Calculated properties

ordered In0.625Ga0.125Al0.25Sb (#8) was studied in PET-OMat-S (machine-learned potential) (remark: doubtful: it relaxed to a cell whose proportions differ from the given one's by over 8%; without LO-TO splitting), where its top zone-centre optical mode equals 221 cm-1.
TiAlCu3 (R3m) (R3m order with 50% unlike pairs) was studied in r²SCAN, where its density of states within about 0.4 eV of the Fermi energy equals 0.439 states/eV per atom.
Within GW (G0W0 from r²SCAN), pyrite-type GeN2 (-3% uniaxial strain along [111]) is found to have a strong-absorption onset (α = 10 μm⁻¹) of 5.298 eV, a reflectivity at 589 nm of 17.35 %, a refractive index at 589 nm of 2.428, an extinction coefficient at 589 nm of 0.000, a refractive index at 193 nm of 3.035 and an extinction coefficient at 193 nm of 0.396.
Sr2CoB2O6 (C2/m) (+3% biaxial strain in the (001) plane) was studied in PBEsol, where its net spin moment equals 0.27 μB per atom.
XeC2O4F2 (C2/m) (at 6 GPa) was studied in rVV10, where its d_max from O to its first coordination shell equals 1.170 Å and its relative volume change equals -20.70 %.
Within r²SCAN, Zn2AgHf (#225) is found to have a bulk modulus K of 118 GPa.
GaRh (#198) (-1% biaxial strain in the (001) plane) was studied in PET-MAD-S 1.6 (machine-learned potential), where its ΔE vs. the undeformed cell equals 2.092 meV/atom and its average in-plane stress (tensile positive) equals -2.413 GPa.
V2MoTe6 (C2/m) (+0.75% uniaxial strain along [100]) was studied in r²SCAN, where its density of states within about 0.2 eV of the Fermi energy equals 0.347 states/eV per atom.